Simulation summary

1. Ca3SrTe2S2 in Cmmm: AK13 ε∞ (isotropic average) 4.619, static refractive index n(0) averaged over directions 2.149